Calculated properties

AM05 predicts that FeCoPd [P3m1, No. 156] (uniaxial [0001] strain of -1%) has a net magnetic moment μ of 1.56 μB/atom.
r2SCAN meta-GGA gives Mn3PbSO8 [Fdd2, No. 43] a net magnetic moment μ of 0.00 μB/atom.